DFT results

## Hf2RuAu6 intermetallic [No. 12]
DFT-r2SCAN results
principal EFG component V_zz at the Hf site: 3.42 ×10²¹ V/m²
absolute value of the nuclear quadrupole coupling constant of hafnium: 279 MHz
Hf NQR frequency ν_NQR (highest line): 54.5 MHz